We ran r2SCAN on Zr13Tc2 (I4/m) and found that its mean imaginary relative permittivity ε″ due to interband transitions in the 800–2500 nm range is 51.5, its mean absorption cross section per unit volume of a small sphere in water at wavelengths from 700 to 1350 nm is 4.8 μm² per μm³ and its mean absorption cross section per unit volume of a small sphere in water at wavelengths from 400 to 700 nm is 12.2 μm² per μm³.
We ran r2SCAN on CaNbN2 (R-3m) and found that its mean imaginary relative permittivity ε″ due to interband transitions in the 800–2500 nm range is 2.1, its mean absorption cross section per unit volume of a small sphere in water at wavelengths from 700 to 1350 nm is 18.6 μm² per μm³ and its mean absorption cross section per unit volume of a small sphere in water at wavelengths from 400 to 700 nm is 14.5 μm² per μm³.
When Ca2Pd2Sn (C2/c) is calculated with r2SCAN, the mean imaginary relative permittivity ε″ due to interband transitions in the 800–2500 nm range is 25.9, the mean absorption cross section per unit volume of a small sphere in water at wavelengths from 700 to 1350 nm is 5.8 μm² per μm³ and the mean absorption cross section per unit volume of a small sphere in water at wavelengths from 400 to 700 nm is 28.1 μm² per μm³.
When NbMo2Al (P4_122) is calculated with r2SCAN, the mean imaginary relative permittivity ε″ due to interband transitions in the 800–2500 nm range is 59.9, the mean absorption cross section per unit volume of a small sphere in water at wavelengths from 700 to 1350 nm is 3.6 μm² per μm³ and the mean absorption cross section per unit volume of a small sphere in water at wavelengths from 400 to 700 nm is 9.4 μm² per μm³.
We ran r2SCAN on Sc6SeS4 (C2/m) and found that its mean imaginary relative permittivity ε″ due to interband transitions in the 800–2500 nm range is 40.2, its mean absorption cross section per unit volume of a small sphere in water at wavelengths from 700 to 1350 nm is 5.2 μm² per μm³ and its mean absorption cross section per unit volume of a small sphere in water at wavelengths from 400 to 700 nm is 43.3 μm² per μm³.
We ran r2SCAN on Na4CaPd (Cmcm) and found that its mean imaginary relative permittivity ε″ due to interband transitions in the 800–2500 nm range is 14.5, its mean absorption cross section per unit volume of a small sphere in water at wavelengths from 700 to 1350 nm is 4.3 μm² per μm³ and its mean absorption cross section per unit volume of a small sphere in water at wavelengths from 400 to 700 nm is 88.9 μm² per μm³.
We ran r2SCAN on La2ZnGaN2 (P4mm) and found that its mean imaginary relative permittivity ε″ due to interband transitions in the 800–2500 nm range is 10.6, its mean absorption cross section per unit volume of a small sphere in water at wavelengths from 700 to 1350 nm is 7.7 μm² per μm³ and its mean absorption cross section per unit volume of a small sphere in water at wavelengths from 400 to 700 nm is 29.8 μm² per μm³.
When TaCrGe (P-62m) is calculated with r2SCAN, the mean imaginary relative permittivity ε″ due to interband transitions in the 800–2500 nm range is 30.9, the mean absorption cross section per unit volume of a small sphere in water at wavelengths from 700 to 1350 nm is 3.9 μm² per μm³ and the mean absorption cross section per unit volume of a small sphere in water at wavelengths from 400 to 700 nm is 11.2 μm² per μm³.
We ran r2SCAN on Cu9Al3Ge (P-42m) and found that its mean imaginary relative permittivity ε″ due to interband transitions in the 800–2500 nm range is 59.4, its mean absorption cross section per unit volume of a small sphere in water at wavelengths from 700 to 1350 nm is 3.2 μm² per μm³ and its mean absorption cross section per unit volume of a small sphere in water at wavelengths from 400 to 700 nm is 12.9 μm² per μm³.
When Cu14Zn9Si3 (R3m) is calculated with r2SCAN, the mean imaginary relative permittivity ε″ due to interband transitions in the 800–2500 nm range is 58.6, the mean absorption cross section per unit volume of a small sphere in water at wavelengths from 700 to 1350 nm is 3.0 μm² per μm³ and the mean absorption cross section per unit volume of a small sphere in water at wavelengths from 400 to 700 nm is 11.4 μm² per μm³.
When Pd5B (P2_1/c) is calculated with r2SCAN, the mean imaginary relative permittivity ε″ due to interband transitions in the 800–2500 nm range is 33.9, the mean absorption cross section per unit volume of a small sphere in water at wavelengths from 700 to 1350 nm is 4.9 μm² per μm³ and the mean absorption cross section per unit volume of a small sphere in water at wavelengths from 400 to 700 nm is 20.6 μm² per μm³.
We ran r2SCAN+rVV10 on Sr4Bi3Te (Im-3m) and found that its mean imaginary relative permittivity ε″ due to interband transitions in the 800–2500 nm range is 5.8, its mean absorption cross section per unit volume of a small sphere in water at wavelengths from 700 to 1350 nm is 24.1 μm² per μm³ and its mean absorption cross section per unit volume of a small sphere in water at wavelengths from 400 to 700 nm is 20.0 μm² per μm³.
When MgHfNi4 (F-43m) is calculated with r2SCAN, the mean imaginary relative permittivity ε″ due to interband transitions in the 800–2500 nm range is 55.2, the mean absorption cross section per unit volume of a small sphere in water at wavelengths from 700 to 1350 nm is 4.0 μm² per μm³ and the mean absorption cross section per unit volume of a small sphere in water at wavelengths from 400 to 700 nm is 16.8 μm² per μm³.
We ran r2SCAN on TiW2Os (F-43m) and found that its mean imaginary relative permittivity ε″ due to interband transitions in the 800–2500 nm range is 59.0, its mean absorption cross section per unit volume of a small sphere in water at wavelengths from 700 to 1350 nm is 2.0 μm² per μm³ and its mean absorption cross section per unit volume of a small sphere in water at wavelengths from 400 to 700 nm is 9.9 μm² per μm³.
We ran r2SCAN on Ga2VO4 (Imma) (wavelength: 633, thickness: 10) and found that its mean imaginary relative permittivity ε″ due to interband transitions in the 800–2500 nm range is 1.6.
When Th6IrS4 (Cmcm) is calculated with r2SCAN, the mean imaginary relative permittivity ε″ due to interband transitions in the 800–2500 nm range is 46.9, the mean absorption cross section per unit volume of a small sphere in water at wavelengths from 700 to 1350 nm is 4.2 μm² per μm³ and the mean absorption cross section per unit volume of a small sphere in water at wavelengths from 400 to 700 nm is 29.4 μm² per μm³.